DFT results

Crystal; Symmetry; Case; Functional; Remark; γ_surf [J/m2]
TlInS2-II; R-3m; (11-20) surface, 3.8 Å film; DFT (LDA); doubtful: it includes the strain energy of another functional's geometry; 0.35